## low-density amorphous InGaZnO4 (4.75 g/cm³), O atom (bonded to 3 In and 1 Zn; 3.67 Å from the defect) at an O vacancy (charge +2; the missing O was bonded to 1 In, 1 Ga and 1 Zn; nearest metals In at 2.4 Å, Zn at 2.5 Å, Ga at 3.0 Å, Ga at 3.4 Å and Zn at 3.8 Å)
r²SCAN results
remark: such values missed their lab check; a learned potential made the glass; includes a lasting rearrangement of the glass
¹⁷O quadrupole coupling C_Q (eQV_zz/h): 1.94 MHz
asymmetry parameter η of the electric field gradient tensor: 0.59